V5BGe3 (P6_3/mcm), Pb dopant on a Ge site, with 16.7% lead / DFT-LDA / density of states within about 0.4 eV of the Fermi level: 0.807 states/eV per atom
Zr8CN2 (C2/m), (001) surface, 14.6 Å film / vdW-DF2 (remark: doubtful: it includes the strain energy of another functional's geometry) / surface energy: 1.51 J/m²
(100)-oriented UFe2Si2 surface (I4/mmm), 3.9 Å thick layer / r2SCAN meta-GGA (remark: doubtful) / surface energy: 1.91 J/m²
Mo2Zn (P-3m1) / r2SCAN meta-GGA / lattice constant a: 4.437 Å / lattice constant c: 2.657 Å / density: 9.431 g/cm³ / mean distance to the nearest neighbour: 2.656 Å / shortest distance between two atoms: 2.655 Å
HfTi2SiO8 (Imm2) / r2SCAN meta-GGA / hole mass (harmonic mean over directions): 1.879 m_e
Ti3CrAl2C2 (P3m1), vanadium dopant on a Ti site (site 3 of 3), substituted fraction x = 1/12 / DFT (PBEsol) / substitution energy: 0.37 eV
NaAuGe (Imm2), Zn dopant on an Au site, substituted fraction x = 1/8 / r2SCAN meta-GGA / density of states within about 0.4 eV of the Fermi level: 0.240 states/eV per atom
Hf2IrNi3Si4 (P-4m2), Co substituting for Ni (8-fold site), 1 in 12 / HSE06 hybrid DFT / density of states within about 0.4 eV of the Fermi level: 0.216 states/eV per atom
yttrium orthoaluminate perovskite, Sn dopant on an Y site, substituted fraction x = 1/8 / optB88-vdW (remark: doubtful: it includes the strain energy of another functional's geometry) / substitution energy: 7.39 eV
Li2MgSnSe2S2 (Pc) / SevenNet-0 (machine-learned potential) / formation energy: -1.00 eV per atom
CsH4MnO2F4 (C2/c), neutral H monovacancy (site 2 of 2), 24-site supercell / r2SCAN meta-GGA / net spin moment of the cell: 7 μB / largest spin moment on one atom: 3.670 μB
MoIr4Cu3Al4 (C2), neutral Al monovacancy (next to 5 Al, 5 Cu and 2 Ir), 36-site supercell / HSE06 hybrid DFT / density of states within about 0.4 eV of the Fermi level: 0.384 states/eV per atom